## Si<sub>36</sub>F<sub>8</sub>O<sub>68</sub> model of FSG (SiOF) containing 7 atom % F, one Cl2 molecule, at the bottleneck of one simulation cell, within a ring of 8 Si and 8 O, centered 2.44 Å from the nearest atom of the unperturbed glass, shortest contact Cl···O 2.84 Å
r²SCAN+rVV10 results
remark: the glass is a bond-switching model
hopping distance for the barrier crossing: 3.1 angstrom
maximum net displacement of a glass atom in the jump over the barrier: 0.7 angstrom
barrier height of that single hop above the higher of its two minima, at coarser numerical settings: 0.59 eV
diffusion barrier of that individual hop from its more stable site, with coarser settings: 0.61 eV

## OH-containing amorphous SiO<sub>2</sub> (OH/Si molar ratio 1/6, cell composition Si<sub>36</sub>O<sub>75</sub>H<sub>6</sub>), one HCl molecule, in the limiting constriction of one cell, whose centre lies 2.42 Å from the nearest atom of the undistorted network, shortest contact 2.29 Å for H···O
r²SCAN+rVV10 results
remark: the glass is a bond-switching model; a lower path may be missing
hopping distance for the barrier crossing: 2.5 angstrom
maximum net displacement of a glass atom in the jump over the barrier: 0.9 angstrom
barrier height of that single hop above the higher of its two minima, at coarser numerical settings: 0.10 eV
diffusion barrier of that individual hop from its more stable site, with coarser settings: 0.36 eV

## H-containing amorphous SiBCN (8 at.% H, simulated as Si<sub>28</sub>B<sub>24</sub>N<sub>54</sub>C<sub>8</sub>H<sub>10</sub>), one Kr atom, bottleneck site of one cell, centred 1.6 Å from the nearest atom of the original gas-free glass, encircled by 4 Si, 3 B and 7 N ring atoms, nearest contact krypton to boron at 2.17 Å
r²SCAN+rVV10 results
remark: the glass is a bond-switching model
hopping distance for the barrier crossing: 6.4 angstrom
maximum net displacement of a glass atom in the jump over the barrier: 1.4 angstrom
barrier height of that single hop above the higher of its two minima, at coarser numerical settings: 3.53 eV
diffusion barrier of that individual hop from its more stable site, with coarser settings: 3.72 eV

## organosilicate glass (SiCOH) with one methyl group to three Si (modelled as Si30C10O55H30), one HCl molecule, at one cell's bottleneck, centred 1.13 Å from the nearest atom of the undisturbed glass, closest contact H to O 1.73 Å
r²SCAN+rVV10 results
remark: the glass is a bond-switching model; the top is approximate, as no saddle converged
hopping distance for the barrier crossing: 6.9 angstrom
maximum net displacement of a glass atom in the jump over the barrier: 1.6 angstrom
barrier height of that single hop above the higher of its two minima, at coarser numerical settings: 0.46 eV
diffusion barrier of that individual hop from its more stable site, with coarser settings: 0.80 eV

## organosilicate glass (SiCOH) with one methyl group to each Si (modelled as Si22C22O33H66), one HF molecule, at one cell's bottleneck, centred 0.51 Å from the nearest atom of the undisturbed glass, closest contact H to O 1.57 Å
r²SCAN+rVV10 results
remark: the glass is a bond-switching model; a lower path may be missing
hopping distance for the barrier crossing: 3.9 angstrom
maximum net displacement of a glass atom in the jump over the barrier: 1.1 angstrom
barrier height of that single hop above the higher of its two minima, at coarser numerical settings: 0.12 eV
diffusion barrier of that individual hop from its more stable site, with coarser settings: 0.33 eV

## low-density amorphous SiO<sub>2</sub>, one NH3 molecule, at the bottleneck of one simulation cell, within a ring of 9 Si and 9 O, centered 2.58 Å from the nearest atom of the unperturbed glass, shortest contact H···O 2.24 Å
r²SCAN+rVV10 results
remark: the glass is a bond-switching model
hopping distance for the barrier crossing: 3.6 angstrom
maximum net displacement of a glass atom in the jump over the barrier: 0.3 angstrom
barrier height of that single hop above the higher of its two minima, at coarser numerical settings: 0.19 eV
diffusion barrier of that individual hop from its more stable site, with coarser settings: 0.52 eV

## hydrogenated a-SiC containing 42 atom % H (Si<sub>40</sub>C<sub>44</sub>H<sub>60</sub> supercell), one NH3 molecule, at one supercell's bottleneck, with a closest H–H contact of 1.69 Å and its centre 1.47 Å from the nearest atom of the empty host
r²SCAN+rVV10 results
remark: the glass is a bond-switching model; a lower path may be missing
hopping distance for the barrier crossing: 3.8 angstrom
maximum net displacement of a glass atom in the jump over the barrier: 0.4 angstrom
barrier height of that single hop above the higher of its two minima, at coarser numerical settings: 0.33 eV
diffusion barrier of that individual hop from its more stable site, with coarser settings: 0.83 eV

## amorphous organosilicate dielectric (SiCOH) with a CH<sub>2</sub> bridge fraction of 0.25 (model composition Si<sub>32</sub>C<sub>16</sub>O<sub>48</sub>H<sub>32</sub>), one HF molecule, diffusion bottleneck of a single cell, in an Si9C1O8 ring, centered 2.17 Å from the closest atom of the guest-free glass, closest contact d(H–O) = 1.57 Å
r²SCAN+rVV10 results
remark: the glass is a bond-switching model
hopping distance for the barrier crossing: 4.1 angstrom
maximum net displacement of a glass atom in the jump over the barrier: 0.1 angstrom
barrier height of that single hop above the higher of its two minima, at coarser numerical settings: 0.47 eV
diffusion barrier of that individual hop from its more stable site, with coarser settings: 0.47 eV

## borophosphosilicate glass (Si<sub>28</sub>B<sub>6</sub>P<sub>4</sub>O<sub>75</sub>, B:P:Si = 3:2:14), one Kr atom, at the limiting constriction of one cell, ringed by 7 Si, 1 B, 3 P and 11 O atoms, centre 2.3 Å from the nearest atom of the unperturbed matrix, nearest contact Kr–O at 2.76 Å
r²SCAN+rVV10 results
remark: the glass is a bond-switching model
hopping distance for the barrier crossing: 3.9 angstrom
maximum net displacement of a glass atom in the jump over the barrier: 0.7 angstrom
barrier height of that single hop above the higher of its two minima, at coarser numerical settings: 0.49 eV
diffusion barrier of that individual hop from its more stable site, with coarser settings: 0.95 eV

## glassy Al<sub>2</sub>O<sub>3</sub>, one H2 molecule, at the bottleneck of one simulation cell, within a ring of 5 Al and 5 O, centered 1.83 Å from the nearest atom of the unperturbed glass, shortest contact H···O 1.95 Å
r²SCAN+rVV10 results
remark: a learned potential made the glass
hopping distance for the barrier crossing: 5.4 angstrom
maximum net displacement of a glass atom in the jump over the barrier: 0.2 angstrom
barrier height of that single hop above the higher of its two minima, at coarser numerical settings: 1.43 eV
diffusion barrier of that individual hop from its more stable site, with coarser settings: 1.75 eV

## H-containing amorphous SiOCN (11 at.% H, simulated as Si<sub>40</sub>O<sub>40</sub>N<sub>18</sub>C<sub>10</sub>H<sub>14</sub>), one Cl2 molecule, at the bottleneck in one glass model, encircled by 11 Si, 1 C, 3 N and 7 O atoms, centred 2.12 Å from the closest atom of the undistorted host, tightest contact 2.46 Å from guest Cl to host H
r²SCAN+rVV10 results
remark: the glass is a bond-switching model; for the intact gas, which may also react with the glass
hopping distance for the barrier crossing: 2.9 angstrom
maximum net displacement of a glass atom in the jump over the barrier: 0.2 angstrom
barrier height of that single hop above the higher of its two minima, at coarser numerical settings: 0.16 eV
diffusion barrier of that individual hop from its more stable site, with coarser settings: 0.59 eV

## amorphous sp²-bonded BN, one He atom, at one cell's bottleneck, in a ring of 6 B and 6 N atoms, centred 1.81 Å from the nearest atom of the undisturbed glass, closest contact He to N 2.02 Å
r²SCAN+rVV10 results
remark: the glass is a bond-switching model
hopping distance for the barrier crossing: 5.2 angstrom
maximum net displacement of a glass atom in the jump over the barrier: 0.1 angstrom
barrier height of that single hop above the higher of its two minima, at coarser numerical settings: 1.33 eV
diffusion barrier of that individual hop from its more stable site, with coarser settings: 1.61 eV

## phosphosilicate glass with one P to eight Si (modelled as Si32P4O74), one NO molecule, at one cell's bottleneck, in a ring of 12 Si, 1 P and 13 O atoms, centred 2.22 Å from the nearest atom of the undisturbed glass, closest contact O to O 2.51 Å
r²SCAN+rVV10 results
remark: the glass is a bond-switching model; the search can miss sites where the gas takes an electron or reacts
hopping distance for the barrier crossing: 7.5 angstrom
maximum net displacement of a glass atom in the jump over the barrier: 0.1 angstrom
barrier height of that single hop above the higher of its two minima, at coarser numerical settings: 0.88 eV
diffusion barrier of that individual hop from its more stable site, with coarser settings: 0.91 eV

## amorphous Si<sub>44</sub>N<sub>62</sub>H<sub>26</sub> (a model of SiN:H at 20 at.% H concentration), one Xe atom, bottleneck in one glass cell, ring composition 7 Si + 7 N, center-to-nearest-atom distance 1.71 Å in the unperturbed host, shortest contact r(Xe···H) = 2.51 Å
r²SCAN+rVV10 results
remark: the glass is a bond-switching model; bonds of the glass change
hopping distance for the barrier crossing: 6.0 angstrom
maximum net displacement of a glass atom in the jump over the barrier: 1.3 angstrom
barrier height of that single hop above the higher of its two minima, at coarser numerical settings: 2.52 eV
diffusion barrier of that individual hop from its more stable site, with coarser settings: 3.09 eV

## amorphous Si<sub>36</sub>N<sub>22</sub>C<sub>28</sub>H<sub>54</sub> (SiCN:H, [H] = 39 at.%), one N2 molecule, in the limiting constriction of one cell, whose centre lies 1.94 Å from the nearest atom of the undistorted network, shortest contact 2.20 Å for N···H
r²SCAN+rVV10 results
remark: the glass is a bond-switching model; a lower path may be missing
hopping distance for the barrier crossing: 5.1 angstrom
maximum net displacement of a glass atom in the jump over the barrier: 1.0 angstrom
barrier height of that single hop above the higher of its two minima, at coarser numerical settings: 0.39 eV
diffusion barrier of that individual hop from its more stable site, with coarser settings: 0.59 eV

## Si<sub>27</sub>C<sub>18</sub>O<sub>45</sub>H<sub>54</sub> supercell representing low-k OSG (SiCOH) with 2 terminal methyls per 3 Si, one triplet O2 molecule, in the limiting constriction of one cell, whose centre lies 1.84 Å from the nearest atom of the undistorted network, shortest contact 2.23 Å for O···H
r²SCAN+rVV10 results
remark: the glass is a bond-switching model; the search can miss sites where the gas takes an electron or reacts
hopping distance for the barrier crossing: 8.4 angstrom
maximum net displacement of a glass atom in the jump over the barrier: 0.4 angstrom
barrier height of that single hop above the higher of its two minima, at coarser numerical settings: 0.52 eV
diffusion barrier of that individual hop from its more stable site, with coarser settings: 0.57 eV